Formula, Space group, System, Functional, Remark, Result
MoCo5Pt6, Immm, -, EAM (force field), -, lowest optical phonon frequency at Γ (imaginary shown as negative) 63.90 cm⁻¹
Sr3Al3Si2VO14, P321, -, CHGNet 0.3.0+D3(BJ) (machine-learned potential), -, lowest optical phonon frequency at Γ (imaginary shown as negative) 54.81 cm⁻¹
Pd5Au, No. 12, -, PBEsol, -, lowest optical phonon frequency at Γ (imaginary shown as negative) 98.60 cm⁻¹
Sr3PbO4, Pm-3m, -, r2SCAN, -, lowest optical phonon frequency at Γ (imaginary shown as negative) -175.9 cm⁻¹
ordered CuIn0.5Al0.5O2, No. 10, -, MACE-MPA-0 (machine-learned potential), -, lowest optical phonon frequency at Γ (imaginary shown as negative) 91.03 cm⁻¹
RbBaRhF6, No. 216, -, LDA, -, lowest optical phonon frequency at Γ (imaginary shown as negative) 93.82 cm⁻¹
CaGaSbS, No. 160, -, PET-OMat-S (machine-learned potential), -, lowest optical phonon frequency at Γ (imaginary shown as negative) 50.00 cm⁻¹
Fe4CoAl5, P4/mmm, -, EAM (force field), -, lowest optical phonon frequency at Γ (imaginary shown as negative) 77.27 cm⁻¹
V3WTi2C6, No. 164, -, PBEsol, -, lowest optical phonon frequency at Γ (imaginary shown as negative) 87.98 cm⁻¹
ordered ReSnS3.5Se0.5, No. 156, -, rVV10, -, lowest optical phonon frequency at Γ (imaginary shown as negative) 19.74 cm⁻¹
InN, -, "+2.25% equibiaxial strain in (0001), other strain components zero", GFN1-xTB (tight binding), -, lowest optical phonon frequency at Γ (imaginary shown as negative) 68.54 cm⁻¹
C22H18Cl2N2Pd, P-1, -, rVV10, -, lowest optical phonon frequency at Γ (imaginary shown as negative) 47.65 cm⁻¹
Pb3In2O5Se, P4/mmm, -, SevenNet-0 (machine-learned potential), -, lowest optical phonon frequency at Γ (imaginary shown as negative) -155.6 cm⁻¹
W4Al3, No. 139, -, PET-OMAD-S (machine-learned potential), -, lowest optical phonon frequency at Γ (imaginary shown as negative) 83.92 cm⁻¹
TaCu3Al, Cmcm, -, PBEsol, -, lowest optical phonon frequency at Γ (imaginary shown as negative) 61.34 cm⁻¹
Y4Hf3, I4/mmm, -, r2SCAN, -, lowest optical phonon frequency at Γ (imaginary shown as negative) 26.15 cm⁻¹
cubic CsPbCl3, -, "(001) biaxial strain, ε = -1%", MACE-MPA-0 (machine-learned potential), -, lowest optical phonon frequency at Γ (imaginary shown as negative) 19.70 cm⁻¹
Y2O2Te, I4/mmm, "+2% biaxial strain in the (110) plane, other dimensions held", PBEsol, -, lowest optical phonon frequency at Γ (imaginary shown as negative) 51.34 cm⁻¹; ⟨ε_∞⟩ 7.181; polarization-averaged long-wavelength refractive index 2.680
BaCaPb, P4/nmm, -, PBEsol, -, lowest optical phonon frequency at Γ (imaginary shown as negative) 45.49 cm⁻¹
AgSO3, No. 11, -, SevenNet-0 (machine-learned potential), doubtful: it relaxed to a cell whose proportions differ from the given one's by over 8%, lowest optical phonon frequency at Γ (imaginary shown as negative) -470.7 cm⁻¹
ordered Mg0.25Cd0.75S0.25Te0.75, No. 156, -, PET-OMat-S (machine-learned potential), -, lowest optical phonon frequency at Γ (imaginary shown as negative) 24.17 cm⁻¹
LaPdAs, No. 187, -, SOGGA, -, lowest optical phonon frequency at Γ (imaginary shown as negative) 34.73 cm⁻¹
HfNi4Hg, No. 216, -, PBEsol, -, lowest optical phonon frequency at Γ (imaginary shown as negative) 114.0 cm⁻¹
TiTaNbCo, No. 216, -, PBEsol, -, lowest optical phonon frequency at Γ (imaginary shown as negative) 178.7 cm⁻¹